r²SCAN gives SrRhPtGa2 in P4/nmm an enthalpy of formation of -0.9 eV per atom.
r²SCAN gives MnNi2Cu in P4/mmm an electronic DOS at the Fermi energy of 0.72 per eV per atom.
r²SCAN gives Mg4HfPt5 in P4/mmm a reflectance at a wavelength of 450 nm of 48 %, a reflectance at a wavelength of 550 nm of 65 %, a reflectance at a wavelength of 633 nm of 71 % and a reflectance at a wavelength of 650 nm of 72 %.
r2SCAN+U predicts that NiCoMnF6 in P42nm has a K_0 of 112 GPa.